{"compound": "Na₂Pr₄O₂Cl₉", "space_group": "P2₁/m, monoclinic", "system": "(101̄)-oriented surface, terminated by 2 Cl, with Cl beneath", "method": "r2SCAN meta-GGA", "outward shift δz of outer Cl atoms with respect to mid-slab [Å]": -0.14}
{"compound": "intermetallic MoRu₃", "space_group": "P6₃/mmc, hexagonal", "system": "(101̄1)-oriented surface, MoRu-terminated, with 2 Ru beneath", "method": "r2SCAN meta-GGA", "outward shift δz of outer Ru atoms with respect to mid-slab [Å]": -0.19, "outward shift δz of outer Mo atoms with respect to mid-slab [Å]": -0.24}
{"compound": "intermetallic MoAl₃", "space_group": "C2/m, monoclinic", "system": "(512̄)-oriented surface, MoAl₃-terminated, with MoAl₃ beneath", "method": "r2SCAN meta-GGA", "outward shift δz of outer Mo atoms with respect to mid-slab [Å]": -0.12}
{"compound": "titanium silicide (Ti₁₀Si₇)", "space_group": "P3̄1m, trigonal", "system": "(0001)-oriented surface, terminated by a half layer of Ti₂Si, with 3 Si beneath", "method": "r2SCAN meta-GGA", "outward shift δz of outer Ti atoms with respect to mid-slab [Å]": -0.09, "outward shift δz of outer Si atoms with respect to mid-slab [Å]": 0.38}
{"compound": "RbNa2NiO2", "space_group": "I4/mmm", "system": "(101) surface, ending in half a plane of Rb over Na", "method": "r2SCAN meta-GGA", "remark": "The ionisation energy lies outside the usual range, so it may be wrong", "outward shift δz of outer Rb atoms with respect to mid-slab [Å]": 0.06}
{"compound": "calcium lanthanum selenide (CaLa₂Se₄)", "space_group": "I4̄2d, tetragonal", "system": "(001)-oriented surface, terminated by a half layer of La, with 2 Se beneath", "method": "r²SCAN+rVV10", "outward shift δz of outer La atoms with respect to mid-slab [Å]": -0.29}
{"compound": "calcium phosphide (CaP₇)", "space_group": "P2₁/c, monoclinic", "system": "(102̄)-oriented surface, CaP-terminated, with 2 P beneath", "method": "r2SCAN meta-GGA", "outward shift δz of outer Ca atoms with respect to mid-slab [Å]": -0.29, "outward shift δz of outer P atoms with respect to mid-slab [Å]": -0.02}
{"compound": "rock-salt SrS", "space_group": "Fm-3m", "system": "(110) surface, ending in SrS over SrS", "method": "r²SCAN+rVV10", "outward shift δz of outer Sr atoms with respect to mid-slab [Å]": -0.15, "outward shift δz of outer S atoms with respect to mid-slab [Å]": -0.04}
{"compound": "Co₃AsO₈", "space_group": "C2/m, monoclinic", "system": "(201̄)-oriented surface, terminated by a half layer of Co, with 4 O beneath", "method": "r²SCAN+U", "outward shift δz of outer Co atoms with respect to mid-slab [Å]": -0.13}
{"compound": "rubidium sodium titanium oxide (RbNaTiO₃)", "space_group": "C2/c, monoclinic", "system": "(010)-oriented surface, Rb-terminated, with O beneath", "method": "r2SCAN meta-GGA", "outward shift δz of outer Rb atoms with respect to mid-slab [Å]": -0.15}
{"compound": "Y2CoF8", "space_group": "C2/m", "system": "(11-1) surface, ending in F over YF, F and F", "method": "r²SCAN+U", "outward shift δz of outer F atoms with respect to mid-slab [Å]": -0.23}
{"compound": "BaZn(CN2)2", "space_group": "Pbca", "system": "(010) surface, ending in ZnN2 over C", "method": "r2SCAN meta-GGA", "outward shift δz of outer Zn atoms with respect to mid-slab [Å]": -0.33}
{"compound": "yttrium gallium antimonide (Y₁₀Ga₃Sb₃)", "space_group": "P6̄2m, hexagonal", "system": "(101̄0)-oriented surface, GaSb-terminated, with 2 Y beneath", "method": "r2SCAN meta-GGA", "outward shift δz of outer Ga atoms with respect to mid-slab [Å]": -0.18, "outward shift δz of outer Sb atoms with respect to mid-slab [Å]": 0.05}
{"compound": "beta-stannous selenide", "system": "(111)-oriented surface, SnSe-terminated, with SnSe beneath", "method": "r²SCAN+rVV10", "outward shift δz of outer Se atoms with respect to mid-slab [Å]": -0.01, "outward shift δz of outer Sn atoms with respect to mid-slab [Å]": -0.15}
{"compound": "intermetallic VAuAl", "space_group": "P4/nmm, tetragonal", "system": "(101)-oriented surface, Au-terminated, with V beneath", "method": "r2SCAN meta-GGA", "outward shift δz of outer Au atoms with respect to mid-slab [Å]": -0.16}
{"compound": "B2 LaMg", "space_group": "Pm3̄m, cubic", "system": "(111)-oriented surface, terminated by a half layer of Mg, with La beneath", "method": "r2SCAN meta-GGA", "outward shift δz of outer Mg atoms with respect to mid-slab [Å]": -0.39}
{"compound": "D022 NbNi₃", "system": "(101)-oriented surface, terminated by a half layer of Ni, with Ni and Nb beneath", "method": "r2SCAN meta-GGA", "outward shift δz of outer Ni atoms with respect to mid-slab [Å]": -0.16}
{"compound": "holmium ferrite", "space_group": "Pnma, orthorhombic", "system": "(001)-oriented surface, O-terminated, with 2 O and Ho beneath", "method": "r²SCAN+U", "outward shift δz of outer O atoms with respect to mid-slab [Å]": -1.31}
{"compound": "α-La₂W₂O₉", "system": "(100)-oriented surface, terminated by a half layer of O, with a half layer of O and O beneath", "method": "r2SCAN meta-GGA", "outward shift δz of outer O atoms with respect to mid-slab [Å]": -0.09}
{"compound": "NaHgPO₄", "space_group": "Cmcm, orthorhombic", "system": "(010)-oriented surface, terminated by a half layer of O, with Hg beneath", "method": "r2SCAN meta-GGA", "outward shift δz of outer O atoms with respect to mid-slab [Å]": -0.03}
{"compound": "hexagonal yttrium(III) hydride", "space_group": "P6₃cm, hexagonal", "system": "(112̄0)-oriented surface, terminated by a half layer of H, with 3 H beneath", "method": "r2SCAN meta-GGA", "outward shift δz of outer H atoms with respect to mid-slab [Å]": 0.05}
{"compound": "intermetallic Zr₅AlSn₃", "space_group": "P6₃/mcm, hexagonal", "system": "(0001)-oriented surface, terminated by a half layer of Zr₂Al, with Zr₃Sn₃ beneath", "method": "r2SCAN meta-GGA", "outward shift δz of outer Zr atoms with respect to mid-slab [Å]": -0.22, "outward shift δz of outer Al atoms with respect to mid-slab [Å]": -0.05}
{"compound": "titanium chromium arsenide (TiCrAs₂)", "space_group": "P3̄m1, trigonal", "system": "(011̄1)-oriented surface, Cr-terminated, with 2 As beneath", "method": "r2SCAN meta-GGA", "outward shift δz of outer Cr atoms with respect to mid-slab [Å]": -0.38}
{"compound": "spinel cadmium iron oxide", "space_group": "Fd3̄m, cubic", "system": "(311)-oriented surface, terminated by a half layer of Fe, with 2 O beneath", "method": "r²SCAN+U", "outward shift δz of outer Fe atoms with respect to mid-slab [Å]": -0.39}